## (NH4)4KMgZn6In2F21 (P1)
derived from HSE06, and from the study of self-trapping (r²SCAN, with the carrier's self-interaction removed), with any spin-orbit correction results
calculated conduction band minimum relative to the small hole polaron level, with any spin-orbit correction to Eg: 1.50 eV

## Rb16B8O21 (P1)
derived from HSE06, and from the study of self-trapping (r²SCAN, with the carrier's self-interaction removed), with any spin-orbit correction results
calculated conduction band minimum relative to the small hole polaron level, with any spin-orbit correction to Eg: 2.29 eV